Simulation summary

We ran DFT (r2SCAN) on Ti2MoB2 in P4/mbm, no. 127 and found that its volume per atom is 11.5 Å³/atom.
When La2Ge2Se in R-3m, no. 166 is calculated with DFT (LDA), the volume per atom is 24.5 Å³/atom.
When KSc2FeO6 in R-3 is calculated with DFT (r2SCAN), the volume per atom is 12.8 Å³/atom.
When Ca6Sn2NF in Fm-3m, no. 225 is calculated with B3PW91, the volume per atom is 23.7 Å³/atom.
When Mn3Ni in Pm-3m, no. 221 is calculated with PET-OMAD-S (machine-learned potential), the volume per atom is 10.2 Å³/atom.
When La2YFe2RuSi6 in C2/m, no. 12 is calculated with SG4, the volume per atom is 17.5 Å³/atom.
We ran PBEsol+D3 on SiSSe in Cmmm and found that its volume per atom is 23.3 Å³/atom.
When Mg5ZnTeS2Se3 in P1 is calculated with DFT (PBEsol), the volume per atom is 25.2 Å³/atom.